- CrB4 (Immm, orthorhombic), uniaxial [100] strain of +1.6%: AM05 DOS within ~0.2 eV of E_F 0.123 states/eV per atom
- GaCo2Ta (Fm-3m, cubic): DFT (LDA) DOS within ~0.2 eV of E_F 0.838 states/eV per atom, ⟨v_F⟩ 2.205 10⁵ m/s, spin polarisation near the Fermi level -9.76 %, highest spin magnetic moment among all atomic sites 0.754 μB